At the r²SCAN level, YGa2Al2 (space group I4/mmm) shows a spectral position of the reflectivity minimum of 410 nm and a reflectivity at the dip of 54 %.

At the r²SCAN level, Hf2IrB2 (space group P4/mbm, no. 127) shows a spectral position of the reflectivity minimum of 400 nm and a reflectivity at the dip of 41 %.